Computed values

When CuLa3Mg3Pt2 (#189) is calculated with PBEsol with spin–orbit coupling, the ρ(300 K) is 59.0 uOhm cm.

When Nb3B2 (P4/mbm) is calculated with DFT (r2SCAN), the ρ(300 K) is 8.8 uOhm cm. When Nb3B2 (P4/mbm) is measured, the resistivity is 45 μΩ cm (300 K).

We ran DFT (r2SCAN) on Si10VW4 (#139) and found that its ρ(300 K) is 22.0 uOhm cm.

We ran DFT (r2SCAN) on Ge2Y (#65) and found that its ρ(300 K) is 57.0 uOhm cm. Experiment gives Ge2Y (phase not stated) a resistivity of 98 μΩ cm (298 K).